An O atom (bonded to C and Al, and to Si of the surface) of intact adsorbed AlMe2(OiPr) on α-cristobalite SiO2(101) with 4.9 F per nm² (coverage 0.61 per nm²) was studied in r2SCAN ΔSCF on r2SCAN+rVV10 geometries (remark: not checked against measurements), where its chemical shift ΔE_b of the O 1s photoelectron line, taking O attached to C and Al in gas-phase AlMe₂(OiPr) as zero equals 2.75 eV, its initial-state part of the O 1s shift (relative to O bonded to C and Al in gaseous AlMe2(OiPr)) equals 3.44 eV and its final-state (screening) part of the O 1s shift (relative to O bonded to C and Al in gaseous AlMe2(OiPr)) equals -0.69 eV.
Within r2SCAN ΔSCF on r2SCAN+rVV10 geometries, an O atom (bonded to Ru; accepting an H bond from O) of intact adsorbed RuO4 on hydroxylated monoclinic HfO2(-111) slab carrying 2.3 terminal OH groups, 2.3 bridging OH groups and 2.3 H2O molecules per square nanometer of surface (coverage 0.76 × 10¹⁴ cm⁻²) (remark: not checked against measurements; a bond of the surface opens; less sure, as electrons probably drifted into a level that the hole pulls down) is found to have an O 1s binding energy minus that of O bonded to Ru in gaseous RuO4 of -3.92 eV and an electronic relaxation part of the oxygen 1s XPS shift, referenced to O attached to Ru in RuO4 vapour of -2.40 eV.